Simulation summary

Crystal & Symmetry & Theory & Bulk elastic modulus [GPa] \\
\hline
B$_4$Cr$_2$H$_3$Li$_2$O$_{12}$ & P1 & r²SCAN+U & 130 \\